strontium selenate [I4_1/a]; HSE06+BSE; binding energy of the lowest direct exciton 1.748 eV; refractive index at 589 nm with excitons 1.812
In4Al2NSb5 [Pm]; DFT-r2SCAN; volume 29.3 Å³ per atom
Tl2SCl4IBr [I4mm]; GW (G0W0 from HSE06); calculated smallest direct gap 3.383 eV
ordered In0.6Al0.4P0.2Sb0.8 [R3m], +2% biaxial strain in the (0001) plane; optB88-vdW; volume 33.1 Å³ per atom
ordered Sc0.5Al0.5N [P3m1], at 7.5 GPa; DFT-HSE06; calculated smallest direct gap 4.536 eV
ordered MgS0.6Se0.2Te0.2 [Imm2], +6.75% shear strain between [100] and [010]; DFT-HSE06; calculated band gap 2.54 eV
TaTiN2 [Pmma]; MACE-MPA-0 (machine-learned potential); bulk modulus 319 GPa
ordered AlAs0.8Sb0.2 [I-4m2]; PET-MAD-S 1.6 (machine-learned potential); volume 24.2 Å³ per atom